Formula & Case & Method & Remark & Result \\
\hline
polar orthorhombic (Pca21) HfO2 with N on 3.12% of the anion sites and F on 3.12% of the anion sites & stress-free, Hf32O60N2F2 cell, single domain, axis 1 the long one and 3 along the polarization as counted from fluorite & DFT-LDA & not checked against measurements & stress-form piezoelectric constant (e33) -1.17 C/m²; stress-form piezoelectric constant (e31) -1.20 C/m²; stress-form piezoelectric constant (e32) -1.27 C/m²; stress-form piezoelectric constant (e15) -0.16 C/m²; stress-form piezoelectric constant (e24) 0.65 C/m² \\
polar orthorhombic (Pca21) Hf₀.₅Zr₀.₅O₂ with Y on 6.25% of the cation sites and compensating vacancies on 1.56% of the O sites & (111) film at 0% biaxial strain, one quasi-random Hf15Zr15Y2O63 cell, single domain, axis 1 the long one and 3 along the polarization as counted from fluorite & DFT-LDA & not checked against measurements & stress-form piezoelectric constant (e33) -1.44 C/m²; stress-form piezoelectric constant (e31) -0.86 C/m²; stress-form piezoelectric constant (e32) -1.42 C/m²; stress-form piezoelectric constant (e15) -0.09 C/m²; stress-form piezoelectric constant (e24) 0.74 C/m² \\
wurtzite AlN with 8.33% Ca and 8.33% Hf on the cation sublattice & (0001) film at +2% biaxial strain, one quasi-random Al40Ca4Hf4N48 cell, single domain & r2SCAN+rVV10 & not checked against measurements & stress-form piezoelectric constant (e33) 2.24 C/m²; stress-form piezoelectric constant (e31) -0.55 C/m²; stress-form piezoelectric constant (e15) -0.20 C/m²; piezoelectric stress constant e31,f of a clamped thin film -1.59 C/m² \\
polar orthorhombic (Pca21) Hf₀.₅Zr₀.₅O₂ with Gd on 12.5% of the cation sites and compensating vacancies on 3.12% of the O sites & (111) film at -2% biaxial strain, one quasi-random Hf14Zr14Gd4O62 cell, single domain, axis 1 the long one and 3 along the polarization as counted from fluorite & DFT-LDA & not checked against measurements & stress-form piezoelectric constant (e33) -1.35 C/m²; stress-form piezoelectric constant (e31) -0.10 C/m²; stress-form piezoelectric constant (e32) -1.17 C/m²; stress-form piezoelectric constant (e15) 0.19 C/m²; stress-form piezoelectric constant (e24) 0.79 C/m² \\